r2SCAN+U run on RbCeCoF6 in Imma finished: atomic volume = 16.6 Å³ per atom
DFT-r2SCAN run on NaO4VZn in I-4 finished: atomic volume = 15.2 Å³ per atom
DFT-r2SCAN run on CoFeGeV in F-43m finished: atomic volume = 11.7 Å³ per atom
DFT-r2SCAN run on Ge4Ir5Sr2 in Fmmm finished: atomic volume = 19.1 Å³ per atom
r2SCAN+rVV10 run on SnTe3Y in C2/m finished: atomic volume = 33.2 Å³ per atom
DFT-r2SCAN run on Al3C3Ta2Y4 in C2/c finished: atomic volume = 18.5 Å³ per atom
DFT-r2SCAN run on RhSiZr4 in I422 finished: atomic volume = 19.5 Å³ per atom
r2SCAN+rVV10 run on C17H12O5 in P-1 finished: atomic volume = 9.3 Å³ per atom